r²SCAN gives AsPO₄ in Cmcm, #63 a formation energy of -1.8 eV atom⁻¹.

r²SCAN gives HfNiPb in F-43m, #216 a harmonic average of the effective mass of holes over crystal directions of 0.420 m0.

r²SCAN predicts that NbNi2 in Immm (+2.4% biaxial strain in the (001) plane) has a lowest zone-centre optic mode frequency (negative when imaginary) of 158.1 cm^-1.

PBEsol+D3(BJ) gives GaAl₄P₂N₃ in C2, #5 (remark: doubtful: it includes the strain energy of another functional's geometry) an E_mix (ref. GaAl₄P₅ and GaAl₄N₅, both I-4) of 149.6 meV/atom.